First-principles data

r²SCAN predicts that Al$_{5}$BN$_{6}$ (P31m) (+1% uniaxial strain parallel to [0001]) (remark: without LO-TO splitting) has a highest Γ-point phonon frequency of 817 cm⁻¹.